At the rev-vdW-DF2 level, the band of the O-H stretch of hydrogen-bonded OH bonded to Ge (mixed with the O-H stretch of hydrogen-bonded OH bonded to Si; the lower in wavenumber of 2 such; one mode per cell) at the reacting site before the step Ge-O-H* + Hf(NMe2)4 → Ge-O-Hf(NMe2)3* + HNMe2 (earlier: GeCl4 binds at O-H and loses Cl as HCl, then H2O replaces the grafted group's Cl with OH, releasing HCl (three times)) on SiO2(101) (α-cristobalite, 4.9 single silanols/nm²) (1.6 nm² surface cell) shows a mean length of the bonds involved in the stretch of 0.998 angstrom.